NaLaSn3Te5 (R3m) was studied in HSE06+D3, where its magnetic moment per atom equals 0.00 μ_B/atom. α-B2O3 (P3121) was studied in strained cells' stresses (r2SCAN), where its longitudinal elastic stiffness given to AMSET equals 118 GPa. Ca5 Ge4 Te9 (No. 164) was studied in r2SCANh (remark: without LO-TO splitting), where its highest Γ-point phonon frequency equals 229 cm-1. Ag4 Sn3 (No. 166) was studied in PBEsol, where its B<sub>0</sub> equals 80 GPa. Within strained cells' stresses (r2SCAN), As3 La1 Li6 (No. 166) (temperature: 900, bands: hse06, carriers: electrons, doping: 19) is found to have a longitudinal elastic stiffness given to AMSET of 102 GPa. Ag1 Al4 K2 Na1 S8 (No. 2) was studied in r2SCAN+rVV10, where its mass per unit volume equals 2.69 g/cm3, its energy above the convex hull of competing phases equals 38 meV/atom and its cohesive energy equals 4.17 eV per atom. Within a calculation of effective masses (r2SCAN on HSE06's structure, without spin-orbit coupling), Ge1 In1 Li2 N1 O3 (No. 31) is found to have an energy separation to the next band at the valence band maximum of 0.09 eV. Within r2SCAN+rVV10, Cu3 S3 Se1 V1 (No. 31) is found to have a shear modulus of 24 GPa and a Young's modulus of 65 GPa. Within HSE06, Au3 Cu3 P12 Si6 Sn4 (No. 160) is found to have an atomic volume of 19.0 Å^3/atom. Sc<sub>2</sub>InC MAX phase was studied in PBEsol, where its atomic volume equals 18.1 Å^3/atom. HfMoTe2S2 (P-3m1) was studied in rev-vdW-DF2, where its magnetic moment per atom equals 0.00 μ_B/atom. majindeite (Mg<sub>2</sub>Mo<sub>3</sub>O<sub>8</sub>) was studied in r2SCAN+U, where its shear modulus equals 84 GPa and its Young's modulus equals 219 GPa. Bi1 Mn3 (No. 63) was studied in r²SCAN, where its site magnetic moment (max.) equals 4.21 Bohr magnetons, its J<sub>s</sub> equals 0.00 T, its unsigned degree of spin polarisation at E<sub>F</sub> equals 0.00 % and its energy of the lowest non-ferromagnetic order relative to the ferromagnetic state equals -107 meV per magnetic atom. C1 Cr3 N2 (No. 187) was studied in r²SCAN (remark: the magnetic order is undecided), where its magnetic moment per atom equals 0.22 μ_B/atom. ordered Mg<sub>0.5</sub>Zn<sub>0.5</sub>S (No. 122) (temperature: 300) was studied in Boltzmann equation in PET-MAD, on a structure that the potential relaxed and DFT didn't, where its direction-averaged lattice thermal conductivity at room temperature from the phonon BTE with a machine-learning interatomic potential equals 16.87 W m⁻¹ K⁻¹, its lattice thermal conductivity (LTC) along the highest-LTC direction, MLFF-based BTE, 300 K equals 16.90 W m⁻¹ K⁻¹, its lowest directional lattice thermal conductivity at room temperature from the Boltzmann transport equation with a machine-learning interatomic potential equals 16.79 W m⁻¹ K⁻¹, its κ<sub>L</sub> anisotropy (max/min) at room temperature from the phonon BTE with an ML potential equals 1.01, its average isotopically pure lattice thermal conductivity at room temperature (BTE, machine-learning potential) equals 17.54 W m⁻¹ K⁻¹ and its MLIP-BTE average phonon linewidth normalized by frequency at room temperature equals 0.86 %. Mn1 Zn3 (No. 194) (double counting: fixed, bands: r2scan, kelvin: 600) was studied in r2SCAN+DMFT at 600 K with a fixed double counting, where its resistivity change with the assumed scattering rate scaled by 0.1 equals 1 %, its paramagnetic-state power factor at 600 K from dynamical mean-field theory equals 0.0 μW/(cm K²) and its electronic thermal conductivity κ<sub>e</sub> in the paramagnetic state at 600 K from DMFT equals 7.7 W m⁻¹ K⁻¹. O16 Po7 Pt1 (No. 5) was studied in PBEsol, where its magnetic moment per atom equals 0.00 μ_B/atom. MgCN2 (R-3m) was studied in r2SCANh, where its atomic volume equals 10.8 Å^3/atom. Ca6La6ScAl12Hf6SbO48 (R-3) was studied in r2SCANh, where its calculated lowest direct bandgap equals 3.29 eV, its mass per unit volume equals 5.59 g/cm3 and its energy above the convex hull of competing phases equals 28 meV/atom. C15b Laves phase CaMgNi<sub>4</sub> was studied in r²SCAN, where its formation energy from the elements equals -0.14 eV per atom. CuWMoO7 (P-1) was studied in r2SCAN, with HSE06's ε∞, where its ε<sub>s</sub> equals 31.5. Within r2SCAN+rVV10, Ba2 Sb3 Te8 Y1 (No. 11) (remark: without LO-TO splitting) is found to have a highest Γ-point phonon frequency of 180 cm-1. Ir1 S1 Sb1 (No. 29) was studied in r2SCAN+rVV10, where its mass per unit volume equals 10.36 g/cm3 and its cohesive energy equals 5.09 eV per atom. Experimentally, Ir1 S1 Sb1 (tolovkite, P213) has a density of 10.5 g/cm³. Ta3V5O20 (P4) was studied in r2SCAN+U, where its atomic volume equals 12.7 Å^3/atom.